Task: estimate the DFT (PBEsol) result for amorphous LaSi2 (melt-quenched) (remark: a learned potential made the glass).
Answer: minimum La–La nearest-neighbour separation 3.31 angstrom, separation of the closest La–Si pair 2.83 angstrom and minimum Si–Si nearest-neighbour separation 2.28 angstrom

Q: What does r²SCAN ΔSCF on r²SCAN+rVV10 geometries give for a Ta atom (bonded to 5 F, and to Mo of the surface) of intact adsorbed TaF5 on clean (110) surface of molybdenum (coverage 0.89 per nm²) (remark: not checked against measurements; partly dissociated, with a bond stretched by over 18%; less sure for a transition metal in a compound)?
A: The XPS chemical shift of Ta 4f7/2 vs. Ta bonded to 5 F in TaF<sub>5</sub>(g) (adsorbate-free surface work function added) is -6.50 eV, the initial-state Ta 4f7/2 binding energy shift (vs. Ta bound to 5 F in gaseous TaF<sub>5</sub>, work function of the adsorbate-free surface added) is -1.97 eV and the final-state (FS) term of the Ta 4f7/2 CLS (ref. Ta bound to 5 F in TaF<sub>5</sub> gas, adsorbate-free surface WF added) is -4.53 eV.

Q: What does harmonic transition-state theory on rev-vdW-DF2 give for the reaction Ti(CH3NCH2)(N(CH3)2)* → Ti(N(CH3)2)* + CH3NCH2* on Si/Ti-terminated Ti5Si3(0001) (remark: this method missed its lab check on barriers; the program warned about an electronic state)?
A: The decadic logarithm of the forward rate coefficient in s⁻¹ at 200 °C is 5.2, the decadic logarithm of the forward rate coefficient in s⁻¹ at 300 °C is 6.6, the decadic logarithm of the forward rate coefficient in s⁻¹ at 400 °C is 7.6 and the common logarithm of the rate constant of the back reaction in s⁻¹ per site, at 300 °C and unit coverages is 9.9.

Task: estimate the PBEsol ΔSCF on r²SCAN+rVV10 geometries result for a C atom (in C9H15Pt; bonded to 2 H and C, and to Pt of the surface) of the adsorbed product of the step Pt(MeCp)Me3 → C9H15Pt* + H* (Pt(MeCp)Me3 dissociates at a C-H bond of the ring's methyl) on clean (111) surface of platinum (coverage 0.94 per nm²) (remark: its lab check passed, but had no case like this; the program warned about the relaxation's electronic state; the product may have lower forms).
Answer: BE(C 1s) relative to the Fermi edge with single-line experimental calibration 283.92 eV

Task: estimate the harmonic transition-state theory on RPBE//rev-vdW-DF2 result for the reaction RhF5* → RhF4* + F* on Si-terminated MnP-type RhSi(011) (axes b < a < c) precovered with 7.6 F per nm² (1.58 nm² cell) (remark: the surface itself rearranges; the layer rearranges into a higher form than its reference, and a lower one may exist; an adsorbed state may be short-lived; the search may have missed a lower arrangement of the layer).
Answer: decadic logarithm of the forward rate coefficient in s⁻¹ at 200 °C 12.1, decadic logarithm of the forward rate coefficient in s⁻¹ at 300 °C 12.2 and decadic logarithm of the forward rate coefficient in s⁻¹ at 400 °C 12.3

Q: What does r²SCAN+rVV10 give for the etch step (*O)SiF3 + H2O(g) → *OH + SiF3(OH)(g) (H2O breaking the last Si-O back bond; once the site has reacted with 2 HF) on amorphous SiO<sub>2</sub> with a free OH density of 1.4 nm⁻² (at the Si that starts bonded to F at 1.56, F at 1.57, F at 1.58 and O at 1.59 Å, whose 1.59 Å bond breaks, 1.45 nm² cell) (remark: not checked against measurements; one patch of a glass that a learned potential made; one site of one small amorphous model; the surface is metastable, as it has a lower form)?
A: The adsorption energy E<sub>ads</sub> before reaction (negative = exothermic) is -0.63 eV, the reaction energy from separated reactants to separated products is 0.30 eV, the reaction energy ΔE at the most favourable site found (isolated reactants to isolated products) is 0.24 eV, the ΔE (separated reactants → adsorbed products) is -0.55 eV and the desorption energy of the gas-phase product is 0.85 eV.

Task: estimate the r²SCAN + harmonic transition-state theory result for a Si dangling bond (backed by two Si and one Ge, a centre of the Pb family) near the interface of SiO<sub>2</sub> on Si<sub>0.5</sub>Ge<sub>0.5</sub>(001) with the in-plane lattice parameter of the Si<sub>0.5</sub>Ge<sub>0.5</sub> fixed to that of Si (0.9 Å into the Si0.5Ge0.5 from interface 1, total charge 0, reaction: Si-H + H2O → Si-OH + H2) (remark: one path at one site in one model; the reactants have a lower arrangement; only H's modes are counted; no tunnelling; not checked against measurements).
Answer: k<sub>H</sub>/k<sub>D</sub> for the forward reaction at 125 °C 4.5 and k<sub>H</sub>/k<sub>D</sub> for the forward reaction at 400 °C 2.6

Q: What does ωB97X-D3(BJ) give for the reactant complex of the gas-phase protolysis InCl2I + HI → InClI2 + HCl (singlet)?
A: The entropy with respect to the infinitely separated reactants (298 K, 1 bar) is -116.3 J/(mol K) and the Hirshfeld charge of the first reactant fragment is -0.27 e.

Task: estimate the HSE06 (partly with r²SCAN force constants) + T-matrix and Boltzmann transport result for the Bi<sub>Mg</sub> defect in B1 magnesium monoxide (charge +3, no free-carrier scattering, 1e20 defects/cm³) (remark: the same calculation in r2SCAN missed its lab check on dopants that give free carriers; the defect's scattering is probably a little low).
Answer: average inverse relaxation time for phonon-defect scattering at 2 THz 8.7 ns⁻¹, average inverse relaxation time for phonon-defect scattering at 3 THz 130 ns⁻¹, average inverse relaxation time for phonon-defect scattering at 4 THz 490 ns⁻¹, average inverse relaxation time for phonon-defect scattering at 6 THz 120 ns⁻¹, average inverse relaxation time for phonon-defect scattering at 8 THz 150 ns⁻¹ and average inverse relaxation time for phonon-defect scattering at 12 THz 240 ns⁻¹

Task: estimate the r²SCAN on HSE06 geometries result for Ca<sub>Y</sub>-N<sub>O</sub> in cubic yttrium sesquioxide (charge +1, spin 1/2, on the Y site with 6 O at a mean 2.28 Å, about C1 symmetry, nucleus: Y with 6 O at 2.18 to 2.52 Å, 3.36 Å from the atom with the most spin) (remark: the isotropic part lacks core polarization).
Answer: A<sub>iso</sub>(⁸⁹Y) -6.86 MHz and ⁸⁹Y dipolar hyperfine coupling constant T (A∥ = A<sub>iso</sub> + 2T) -1.04 MHz

Task: estimate the G0W0@ωB97X-D3(BJ)//ωB97X-D3(BJ) result for gaseous FeF2(CO) (name: carbonyldifluoroiron) (remark: not checked against measurements).
Answer: electron binding energy of occupied level 13, numbered downward from the highest with degenerate levels taken together 16.8 eV, electron binding energy of occupied level 14, numbered downward from the highest with degenerate levels taken together 17.2 eV, electron binding energy of occupied level 15, numbered downward from the highest with degenerate levels taken together 18.4 eV, electron binding energy of occupied level 16, numbered downward from the highest with degenerate levels taken together 21.2 eV, electron binding energy of occupied level 17, numbered downward from the highest with degenerate levels taken together 34.8 eV and electron binding energy of occupied level 18, numbered downward from the highest with degenerate levels taken together 37.5 eV

Q: What does PBEsol on HSE06 geometries give for the Fe<sub>B</sub> defect in boron nitride in F-43m, #216 (charge 0, spin 5/2, about Td symmetry, nucleus: N with 3 B at 1.53 Å and 1 Fe at 1.81 Å, 1.81 Å from the atom with the most spin, mean of 4 alike)?
A: The isotropic part of the nitrogen-14 hyperfine tensor is 1.01 MHz, the axial part b of the ¹⁴N hyperfine interaction (A∥ = a<sub>iso</sub> + 2b) is 1.80 MHz, the ¹⁴N nuclear quadrupole coupling constant is -1.42 MHz and the integrated spin magnetization in the atom's Voronoi volume is 0.208 electrons.

Task: estimate the DFT (r2SCAN) result for an O atom (bonded to 4 Zn; 3.71 Å from the defect) at interstitial H (charge -1; as H on metal; nearest metals Zn at 1.5 Å, Zn at 1.8 Å, Zn at 2.1 Å, Zn at 2.7 Å and Zn at 3.1 Å) in amorphous In-Zn oxide (In:Zn = 1:3) (remark: such values missed their lab check; a learned potential made the glass; usually not the lowest form at this charge).
Answer: nuclear quadrupole coupling constant C_Q of ¹⁷O 1.70 MHz and asymmetry η<sub>Q</sub> of the quadrupole coupling tensor 0.66

Q: What does ωB97M-V/C-PCM//B3LYP-D4 give for the aqueous oxidation of the Si-Si bond of SiH2(NH2)-SiH3 (a cluster model of silicon-rich nitride) by peracetic acid (3 further explicit waters, etchant at 1 mol/L, multistep oxidation) (remark: this method missed its lab check; probably overstates the barrier, as another protonated group would leave first)?
A: The Gibbs free energy barrier at 25 °C (largest rise from the reactants or any preceding minimum) is 45.5 kJ/mol and the log10 of the reaction rate per bond in 1/s from the Eyring equation at 25 °C with 1 M etchant is 4.8.

Task: estimate the DD-r²SCAN result for C<sub>Si</sub>-Ti<sub>Si</sub> in beta-trisilicon tetranitride in P6<sub>3</sub>/m, #176 (net spin 1 μB at charge +1 and 0 μB at charge 0, in a metastable form at charge 0).
Answer: (1+/0) CTL above the VBM 1.77 eV and donor ionization energy (1+/0) 5.18 eV

Task: estimate the rev-vdW-DF2 result for CH<sub>2</sub>CO on the Ni/Si-terminated NiSi(010) surface (b < a < c setting).
Answer: d<sub>min</sub>(C–Ni), adsorbate C to surface Ni 2.18 angstrom, d<sub>min</sub>(C–Si), adsorbate C to surface Si 1.90 angstrom, d<sub>min</sub>(O–Si), adsorbate O to surface Si 1.70 angstrom, intramolecular C–H bond length of the adsorbed species 1.09 angstrom, C–C bond length in the adsorbate 1.39 angstrom and intramolecular C–O bond length of the adsorbed species 1.37 angstrom

Task: estimate the rev-vdW-DF2 result for the reaction Rh(Me-amd)(CO)2* → Rh(Me-amd)(CO)* + CO* on Rh(111) precovered with 5.1 C2H5 per nm² (1.57 nm² cell, Me-amd: N,N'-dimethylacetamidinate) (remark: this method missed its lab check on clean surfaces' barriers; a ligand is bound by another atom than usual).
Answer: activation energy (E<sub>a</sub>) relative to the adsorbed reactant state 0.10 eV

Q: What does G0W0 from r²SCAN + r²SCAN+rVV10 relaxation energies give for the I<sub>Se</sub> defect in cristobalite-like germanium(IV) selenide in I-42d, #122 (remark: not converged with the cell's size; not checked against measurements)?
A: The (1+/1-) CTL above the VBM is 1.61 eV.

Q: What does ωB97M-V/SMD//B3LYP-D4 give for hydrolytic cleavage of the aluminum–nitrogen bond of the AlN model compound Al(OH)<sub>2</sub>(H<sub>2</sub>O)-NHAl(OH)<sub>2</sub>(H<sub>2</sub>O) by H2O in an aqueous medium (3 further explicit waters, in pure water, hydrolysis) (remark: this method missed its lab check; the metal has fewer neighbors than in many solids, so may react far more easily than its film; the metal may hold too few waters; ωB97M-V's barriers on metals are below measured ones; forms with a further bridge, which can be much lower, were left out)?
A: The gas-phase electronic energy component of the Gibbs free energy of activation at 25 °C is 27.3 kJ/mol, the contribution of implicit solvation to the free energy of activation at 25 °C is 31.1 kJ/mol, the thermal enthalpy term in the activation free energy at 25 °C is -3.4 kJ/mol and the entropic contribution (−TΔS‡) to the Gibbs free energy of activation at 25 °C is 7.6 kJ/mol.

Q: What does DFT (r2SCAN) give for an O atom (neighbours Ga at 1.80 Å (which has 4 O), Ga at 1.87 Å (4 O), In at 2.13 Å (6 O); 2.96 Å from the defect) at an O vacancy holding one H (charge +1; as H on metal; the missing O was bonded to 1 Ga and 3 Zn; nearest metals Zn at 1.8 Å, Zn at 1.8 Å, Zn at 2.2 Å, Ga at 2.7 Å and Zn at 3.3 Å) in a-In–Ga–Zn–O with cation ratio In:Ga:Zn = 1:1:2 (remark: such values missed their lab check; a learned potential made the glass)?
A: The nuclear quadrupole coupling constant C_Q of ¹⁷O is 5.54 MHz and the asymmetry η<sub>Q</sub> of the quadrupole coupling tensor is 0.46.

Task: estimate the r²SCAN on HSE06 geometries result for La<sub>Hf</sub>-W<sub>Hf</sub> in baddeleyite-type hafnium(IV) oxide (charge +2, spin 1/2, about C1 symmetry, nucleus: W with 7 O at 1.83 to 2.23 Å, part of the defect, 4.6 Å from the atom with the most spin) (remark: transition-metal guests' couplings missed their lab check; the isotropic part lacks core polarization; in a test radical the isotropic part was over 25% off the all-electron value).
Answer: b(¹⁸³W) (hyperfine tensor with A∥ = a + 2b) 0.04 MHz

Q: What does hybrid DFT (HSE06) give for the Mg<sub>Al</sub> defect in theta-aluminum(III) oxide (charge +1, spin 1, on the Al site with 6 O at a mean 1.93 Å, about Cs symmetry, nucleus: O with 3 Al at 1.77 to 1.90 Å, 3.06 Å from the atom with the most spin)?
A: The ¹⁷O A-tensor eigenvalue of smallest magnitude is -0.30 MHz, the ¹⁷O HFC principal value A<sub>ii</sub> (second largest in magnitude) is 0.94 MHz, the oxygen-17 hyperfine interaction tensor eigenvalue farthest from zero is -7.51 MHz and the core-polarization contribution to the ¹⁷O isotropic hyperfine coupling constant is 2.45 MHz.

Task: estimate the DFT (r2SCAN) result for Hf<sub>0.5</sub>Zr<sub>0.5</sub>O<sub>2</sub>, orthorhombic Pbca, antipolar, V_O site fraction 1.56%, uncompensated (clamped to the polar phase's (111) plane at -2% biaxial strain, in its own lowest orientation, one quasi-random Hf16Zr16O63 cell) (remark: not checked against measurements).
Answer: minimum pseudocubic lattice parameter 4.997 angstrom, intermediate pseudocubic lattice parameter 5.037 angstrom and largest of the three pseudocubic cell lengths 5.212 angstrom

Q: What does DFT (r2SCAN) give for w-Zn<sub>0.67</sub>Mg<sub>0.33</sub>O with 4.17% Si and 4.17% compensating vacancies on the cation sublattice (stress-free, one quasi-random Zn28Mg16Si2O48 cell, single domain) (remark: not checked against measurements)?
A: The 33 component of the piezoelectric stress tensor e is 1.41 C/m², the 31 component of the piezoelectric stress tensor e is -0.53 C/m², the 15 component of the piezoelectric stress tensor e is -0.42 C/m² and the effective piezoelectric stress coefficient e<sub>31</sub>,f of a clamped film is -1.29 C/m².